| Formula | Symmetry | Method | Result |
|---|---|---|---|
| BaMg₂Si₂O₇ | Pnma | r2SCAN | proportion of the positive part of the thermal expansion coefficient α at 300 K cancelled by phonons with Grüneisen parameter γ < 0, from the r2SCAN functional 2 %; largest principal thermal expansion coefficient at 300 K calculated with r2SCAN 49.3 ppm/°C; minimum eigenvalue of the thermal expansion tensor at T = 300 K calculated with r2SCAN 4.4 ppm/°C; thermal expansion coefficient along the axis of lowest expansion at 300 K calculated with r2SCAN 4.4 ppm/°C; spread of the three axial thermal expansion coefficients at 300 K (r2SCAN) 44.9 ppm/°C |
| AlSbO₄ (aluminum antimonate) | I4₁md | r2SCAN | proportion of the positive part of the thermal expansion coefficient α at 300 K cancelled by phonons with Grüneisen parameter γ < 0, from the r2SCAN functional 1 %; fully quasi-harmonic mean linear thermal expansivity at T = 300 K computed with r2SCAN 4.7 ppm/°C |
| fergusonite neodymium niobate | - | r2SCAN | proportion of the positive part of the thermal expansion coefficient α at 300 K cancelled by phonons with Grüneisen parameter γ < 0, from the r2SCAN functional 2 %; minimum eigenvalue of the thermal expansion tensor at T = 300 K calculated with r2SCAN -54.7 ppm/°C; largest principal thermal expansion coefficient at 300 K calculated with r2SCAN 82.7 ppm/°C; spread of the three axial thermal expansion coefficients at 300 K (r2SCAN) 137.4 ppm/°C; thermal expansion coefficient along the axis of lowest expansion at 300 K calculated with r2SCAN -54.7 ppm/°C |
| Y₂WO₆ (yttrium oxytungstate) | P2₁2₁2₁ | r2SCAN | proportion of the positive part of the thermal expansion coefficient α at 300 K cancelled by phonons with Grüneisen parameter γ < 0, from the r2SCAN functional 0.00 %; fully quasi-harmonic mean linear thermal expansivity at T = 300 K computed with r2SCAN 6.8 ppm/°C |
| Gd₃ScO₆ | Cmc2₁ | r2SCAN | proportion of the positive part of the thermal expansion coefficient α at 300 K cancelled by phonons with Grüneisen parameter γ < 0, from the r2SCAN functional 0.00 %; fully quasi-harmonic mean linear thermal expansivity at T = 300 K computed with r2SCAN 9.2 ppm/°C |